First-principles data

1. TiZr2C2 in Immm: r²SCAN+rVV10 near-Fermi-level density of states (DOS, window half-width ≈ 0.2 eV) 0.502 states/eV per atom
2. tetragonal WRu2Ni3Al4 in P4mm, no. 99: MVS near-Fermi-level density of states (DOS, window half-width ≈ 0.2 eV) 0.610 states/eV per atom
3. Ta4CoAl3 in Cm: HSE06 near-Fermi-level density of states (DOS, window half-width ≈ 0.2 eV) 0.291 states/eV per atom, spin polarization ratio near the Fermi energy 6.89 %, maximum local spin moment 2.256 μ_B
4. monoclinic ScHf2VC4 in P2/m, no. 10, -1.5% isotropic strain within the (010) plane: mBEEF near-Fermi-level density of states (DOS, window half-width ≈ 0.2 eV) 0.170 states/eV per atom
5. SmAg2Ge2 in I4/mmm, +2% biaxial strain in the (001) plane: mTASK near-Fermi-level density of states (DOS, window half-width ≈ 0.2 eV) 1.274 states/eV per atom, spin polarization ratio near the Fermi energy 80.07 %, maximum local spin moment 5.496 μ_B
6. trigonal BaYZn2Ga2 in P-3m1, no. 164: PBEsol near-Fermi-level density of states (DOS, window half-width ≈ 0.2 eV) 0.456 states/eV per atom
7. monoclinic Ca4Ni4Al in C2/m, no. 12: r²SCAN+rVV10 (remark: doubtful) near-Fermi-level density of states (DOS, window half-width ≈ 0.2 eV) 0.483 states/eV per atom
8. hexagonal CaInPb in P63/mmc, no. 194, 2 GPa: HSE06 near-Fermi-level density of states (DOS, window half-width ≈ 0.2 eV) 0.318 states/eV per atom
9. MnAu3Ga in P21/m: r2SCAN near-Fermi-level density of states (DOS, window half-width ≈ 0.2 eV) 0.283 states/eV per atom, spin polarization ratio near the Fermi energy -8.39 %, maximum local spin moment 4.289 μ_B
10. tetragonal MgPt4PdSb in P4/mmm, no. 123, +0.75% isotropic strain within the (001) plane: v2-sregTM near-Fermi-level density of states (DOS, window half-width ≈ 0.2 eV) 0.379 states/eV per atom
11. tetragonal RhPdBi in P4/nmm, no. 129: HISS near-Fermi-level density of states (DOS, window half-width ≈ 0.2 eV) 0.145 states/eV per atom
12. tetragonal UIrGa5 in P4/mmm, no. 123, +1.5% strain along the [100] axis, no transverse cell relaxation: PBEsol+SOC near-Fermi-level density of states (DOS, window half-width ≈ 0.2 eV) 0.691 states/eV per atom
13. ZrPtSe2Te2 in P-3m1: LDA near-Fermi-level density of states (DOS, window half-width ≈ 0.2 eV) 0.316 states/eV per atom
14. tetragonal InBi in P4/nmm, no. 129, (110) biaxial strain, ε_∥ = +2.4%, ε_⊥ = 0: r²SCAN+D3(BJ) (remark: doubtful: the k-mesh, or the interpolation on it, may be too coarse) near-Fermi-level density of states (DOS, window half-width ≈ 0.2 eV) 0.256 states/eV per atom, average Fermi velocity 5.475 10⁵ m/s
15. hexagonal Nb4Ni3 in P6/mmm, no. 191: LDA near-Fermi-level density of states (DOS, window half-width ≈ 0.2 eV) 1.030 states/eV per atom
16. tetragonal MnFe2Pt2Pd5 in P4mm, no. 99, -1.6% isotropic strain within the (001) plane: LDA near-Fermi-level density of states (DOS, window half-width ≈ 0.2 eV) 1.059 states/eV per atom, spin polarization ratio near the Fermi energy -23.24 %, maximum local spin moment 3.709 μ_B
17. MoMnSe4 in C2/m: LDA near-Fermi-level density of states (DOS, window half-width ≈ 0.2 eV) 0.689 states/eV per atom, spin polarization ratio near the Fermi energy 5.54 %, maximum local spin moment 2.432 μ_B
18. trigonal Sn2PtTe6 in P-3m1, no. 164: vdW-DF-C09 near-Fermi-level density of states (DOS, window half-width ≈ 0.2 eV) 0.525 states/eV per atom
19. trigonal Mn2FeCoNi2 in P3m1, no. 156: LDA near-Fermi-level density of states (DOS, window half-width ≈ 0.2 eV) 1.594 states/eV per atom, spin polarization ratio near the Fermi energy -21.47 %, maximum local spin moment 2.975 μ_B
20. PdAu in R-3m: TPSS near-Fermi-level density of states (DOS, window half-width ≈ 0.2 eV) 0.681 states/eV per atom, average Fermi velocity 4.945 10⁵ m/s
21. trigonal LaMg2Si2 in P-3m1, no. 164: HSE06 near-Fermi-level density of states (DOS, window half-width ≈ 0.2 eV) 0.449 states/eV per atom
22. Mo2MnS2Se4 in P3m1: rVV10+SOC (remark: not the ground state; doubtful: the run may have ended in a false, metastable or unconverged electronic or spin state) near-Fermi-level density of states (DOS, window half-width ≈ 0.2 eV) 0.433 states/eV per atom, maximum local spin moment 2.028 μ_B, maximum magnitude of the site-projected orbital moment 0.027 μ_B
23. fcc Al, shear strain of +2.25% between the [001] and [110] directions: LDA near-Fermi-level density of states (DOS, window half-width ≈ 0.2 eV) 0.371 states/eV per atom, average Fermi velocity 15.01 10⁵ m/s, energy difference ΔE with respect to the unstrained lattice 1.125 meV atom⁻¹, shear stress τ 1.144 GPa
24. orthorhombic Zr2Ag2In3Sn in Fmmm, no. 69: rMS-RPBEl near-Fermi-level density of states (DOS, window half-width ≈ 0.2 eV) 0.353 states/eV per atom
25. orthorhombic Ta4Mo3Ir in Pmmm, no. 47, +2.4% isotropic strain within the (001) plane: r²SCAN+SOC near-Fermi-level density of states (DOS, window half-width ≈ 0.2 eV) 0.543 states/eV per atom, energy difference ΔE with respect to the unstrained lattice 20.84 meV atom⁻¹, average in-plane stress (σ_xx + σ_yy)/2 (tensile > 0) 8.098 GPa
26. LiRuNiGa in F-43m: HSE06 near-Fermi-level density of states (DOS, window half-width ≈ 0.2 eV) 0.479 states/eV per atom, average Fermi velocity 7.034 10⁵ m/s
27. Cd3SnSe2Te2 in R3m: r2SCAN near-Fermi-level density of states (DOS, window half-width ≈ 0.2 eV) 0.136 states/eV per atom
28. hexagonal CrS in P63/mmc, no. 194, -1.2% isotropic strain within the (0001) plane: LDA near-Fermi-level density of states (DOS, window half-width ≈ 0.2 eV) 1.347 states/eV per atom, average Fermi velocity 1.900 10⁵ m/s, maximum local spin moment 1.042 μ_B, E_MAE (easy axis > 0) 0.056 meV atom⁻¹, MAE density (easy axis if positive) 0.748 MJ/m³, orbital moment m_orb of the most strongly magnetic element -0.042 μ_B [experimental value: unstrained CrS (monoclinic, C2/c): ordered moment 3.4 μB (for Cr, neutron diffraction)]
29. Mg4IrPtAl2 in P-6m2, at 2 GPa: LDA near-Fermi-level density of states (DOS, window half-width ≈ 0.2 eV) 0.439 states/eV per atom
30. YInCu2O2Se2 in P4mm: PBEsol near-Fermi-level density of states (DOS, window half-width ≈ 0.2 eV) 0.220 states/eV per atom
31. tetragonal TiMoIr4Ag2 in P-4m2, no. 115: r2SCAN near-Fermi-level density of states (DOS, window half-width ≈ 0.2 eV) 0.610 states/eV per atom
32. cubic PuRh3 in Pm-3m, no. 221: rVV10 near-Fermi-level density of states (DOS, window half-width ≈ 0.2 eV) 3.981 states/eV per atom, average Fermi velocity 1.142 10⁵ m/s